{"compound": "Pt(111) with an adatom", "system": "added Pt atom (originally bonded to 3 Pt) carrying 2 Cl and 2 NH3, 1.67 nm² cell", "method": "r2SCAN+rVV10", "remark": "a state may be metastable; its electronic state is in doubt; r2SCAN+rVV10's magnetism here may be an artefact", "Bader charge of the Pt atom [e]": 0.70, "total Bader charge of the ligands [e]": -0.24, "outward displacement of the Pt atom [Å]": 0.94, "length of the Pt atom's shortest bond to the surface [Å]": 2.82, "number of the Pt atom's remaining bonds to the surface": 1}
{"compound": "2H-tungsten(IV) selenide", "system": "Pt_i defect", "method": "r2SCAN+rVV10", "Bader charge of the Pt atom (defect charge 0) [e]": -0.22}
{"compound": "CuAu-ordered GaAlAs2", "space_group": "P-4m2", "system": "Pt on Ga's site, an ordered alloy", "method": "r2SCAN", "Bader charge of the Pt atom (defect charge +2) [e]": -0.29, "Bader charge of the Pt atom (defect charge -2) [e]": -0.47}
{"compound": "diamond-cubic Ge", "space_group": "Fd-3m", "system": "interstitial Pt", "method": "r2SCAN", "Bader charge of the Pt atom (defect charge 0) [e]": -0.72}
{"compound": "zinc-blende InAs", "space_group": "F-43m", "system": "Pt on In's site", "method": "r2SCAN+rVV10", "Bader charge of the Pt atom (defect charge +1) [e]": -0.33, "Bader charge of the Pt atom (defect charge 0) [e]": -0.36}
{"compound": "monoclinic zirconium oxide", "system": "Pt_Zr defect", "method": "r2SCAN", "Bader charge of the Pt atom (defect charge +2) [e]": 1.94, "Bader charge of the Pt atom (defect charge +1) [e]": 1.82, "Bader charge of the Pt atom (defect charge 0) [e]": 1.65, "Bader charge of the Pt atom (defect charge -2) [e]": 0.90, "Bader charge of the Pt atom (defect charge -4) [e]": 0.02}
{"compound": "rutile TiO2", "space_group": "P42/mnm", "system": "Pt on Ti's site", "method": "r2SCAN", "Bader charge of the Pt atom (defect charge +2) [e]": 2.02, "Bader charge of the Pt atom (defect charge +1) [e]": 1.91, "Bader charge of the Pt atom (defect charge 0) [e]": 1.75, "Bader charge of the Pt atom (defect charge -1) [e]": 1.58, "Bader charge of the Pt atom (defect charge -2) [e]": 1.44}